rev-vdW-DF2//r2SCAN+rVV10 gives the reaction N-AlMe(OiPr)* + NH2 → N-Al(OiPr)(CH2)* + NH3 (hydrogen abstraction by a radical; following N-H* + AlMe2(OiPr) → N-AlMe(OiPr)* + CH4; the grafted Al is bonded to one N and one NH2 of the surface) on (NH2 + H)/AlN(10-10) at a coverage of one NH2 on each surface Al and one H on each surface N (lateral cell size 0.93 nm²) (remark: not checked against measurements) a binding energy of the reactant to the surface (negative if bound) of -0.45 eV.

HSE06-D3(BJ)//r2SCAN+rVV10 gives the reaction Al-N-H* + TiCl4 → Al-N-TiCl3* + HCl (next cycle's ligand exchange; following N-H* + AlMe3 → N-AlMe2* + CH4 and then N-AlMe2* + NH3 → N-AlMe(NH2)* + CH4 and then N-AlMe(NH2)* + NH3 → N-Al(NH2)2* + CH4; the grafted Al is bonded to one N and two NH2 of the surface) on β-Si3N4(0001) with respective NH2 and NH surface densities of 6.0 and 6.0 nm⁻² (lateral cell size 1.50 nm²) (remark: not checked against measurements) a binding energy of the reactant to the surface (negative if bound) of -2.29 eV, a reaction energy with reactants and products at infinite separation of -1.13 eV, a relative energy of the adsorbed product state before desorption (separated reactants = 0) of -1.45 eV and a gaseous product desorption energy of 0.33 eV.

r2SCAN+rVV10 predicts that the reaction SnCl2(g) + H* → SnHCl2* (insertion in a surface bond) at a surface Sn atom next to Ge on H-covered Ge(001)-2×1 (lateral cell area of 2.56 nm²) (remark: not checked against measurements) has an E_ads of the unreacted molecule (negative = bound) of -0.84 eV and a reaction energy ΔE, separated reactants → product of -0.87 eV.

RPBE//r2SCAN+rVV10 predicts that the etch step (*O)2SiF2 + H(g) → (*O)SiHF2 + *O• (H• breaking the Si-O back bond, from the Si side; once the site has reacted with 1 HF) on amorphous SiO2 with 4.1 OH per nm² (at a site with one Si that starts bonded to F at 1.57, F at 1.58, O at 1.60 and O at 1.61 Å, whose 1.61 Å bond breaks, 1.45 nm² cell) (remark: not checked against measurements; one patch of a glass that a learned potential made; one site of one small amorphous model; the surface is metastable, as it has a lower form) has an adsorption energy ΔE_ads of the unreacted species (more negative = more strongly bound) of 0.11 eV and a reaction energy E_rxn of product formation at the best site located, referenced to infinitely separated reactants of 1.37 eV.

rev-vdW-DF2//r2SCAN+rVV10 predicts that the reaction O-AlEt2* + O3 → O-AlEt(CH2CH2-OOOH)* (oxidant's insertion; following O-H* + AlEt3 → O-AlEt2* + C2H6; the grafted Al is bonded to one O and one OH of the surface) on hydroxylated α-Al2O3(0001) surface (15.3 bridging OH nm⁻²) (lateral cell area of 1.37 nm²) (remark: not checked against measurements; its electronic state is in doubt) has an E_ads of the unreacted molecule (negative = bound) of -0.58 eV.

rev-vdW-DF2//r2SCAN+rVV10 predicts that the reaction Si3H8(g) → Si2H5* + SiH3* (dissociative adsorption) at the two atoms of one dimer (bare Ge and bare Ge) on otherwise Cl-covered Ge(001)-2×1 (2.56 nm² cell) (remark: not checked against measurements) has an E_ads of the unreacted molecule (negative = bound) of -0.97 eV.

r2SCAN+rVV10 gives the reaction O-Zr(C5H5)(NMe2)2* + H2O → O-Zr(C5H5)(NMe2)(OH)* + HNMe2 (co-reactant's ligand exchange; following O-H* + ZrCp(NMe2)3 → O-Zr(C5H5)(NMe2)2* + HNMe2; the grafted Zr is bonded to two O and one OH of the surface) on hydroxylated monoclinic ZrO2 (001) with a bridging OH density of 7.5 nm⁻² (lateral cell size 1.07 nm²) (remark: not checked against measurements) a binding energy of the reactant to the surface (negative if bound) of -0.95 eV, a reaction energy with reactants and products at infinite separation of -0.46 eV, a ΔE from infinitely separated reactants to infinitely separated products for the best of the sites tested of -1.26 eV, a relative energy of the adsorbed product state before desorption (separated reactants = 0) of -1.33 eV and a gaseous product desorption energy of 0.86 eV.

ωB97M-V//r2SCAN+rVV10 predicts that the ligand transfer Cl* + HCOOH → HCOO* + HCl, which hands HCOO to a top Cu atom (originally bonded to 3 Cl) on (110)-oriented CuCl surface (A = 1.60 nm² per surface cell) (remark: not checked against measurements; the whole slab distorted, so it may not be the real surface) has an adsorption energy E_ads prior to reaction, with negative values for exothermic adsorption of -0.49 eV, a ΔE (separated reactants → separated products) of 0.72 eV, a reaction energy with products still adsorbed, relative to the separated reactants of 0.43 eV and an E_des of the gaseous product of 0.29 eV.

rev-vdW-DF2//r2SCAN+rVV10 predicts that the reaction W(CO)6 → W(CO)5* + CO* (dissociative adsorption) on unpassivated Al(111) surface (lateral cell area of 1.10 nm²) (remark: not checked against measurements) has an E_ads of the unreacted molecule (negative = bound) of -0.33 eV, a reaction energy ΔE, separated reactants → product of -0.17 eV and an E_rxn at the most stable site found (product vs. separated reactants) of -0.60 eV.

ωB97M-V//r2SCAN+rVV10 gives the reaction Si(SiH3)4(g) + H* → Si(SiH3)3* + SiH4(g) (exchange with a surface group; the two bonds swap partners) at a surface Ge atom next to Si on H-covered Si(001)-2×1 (lateral cell area of 2.36 nm²) (remark: not checked against measurements) an E_ads of the unreacted molecule (negative = bound) of -0.72 eV and an energy of the separated products relative to the separated reactants of -0.87 eV.

HSE06-D3(BJ)//r2SCAN+rVV10 gives the etch step *SbH + HF(g) → F (on 1 Ga) + *SbH-H (HF splitting its H-F bond; once the site has reacted with 1 HF) on (110) face of GaSb with no preadsorbed species (1.58 nm² slab model) (remark: not checked against measurements) an adsorption energy ΔE_ads of the unreacted species (more negative = more strongly bound) of -0.62 eV, a ΔE (separated reactants → product) of 0.06 eV and a ΔE of the same dissociation, separated reactants to lowest-energy product found, bonding not necessarily as in the equation of -0.32 eV.

r2SCAN+rVV10 gives the etch step (*Si)2(*SiH)SiF + HF(g) → (*Si)(*SiH)SiF2 + *SiH (HF breaking the Si-Si back bond; doped with P; P in place of a subsurface Si, two bonds from the site) on H/Si(100)-(2×1) with H-Si-Si-H dimers (1.18 nm² slab model) (remark: not checked against measurements; a state is metallic, and so sensitive to the k-mesh) an adsorption energy ΔE_ads of the unreacted species (more negative = more strongly bound) of -0.41 eV and a reaction energy E_rxn of product formation at the best site located, referenced to infinitely separated reactants of -0.88 eV.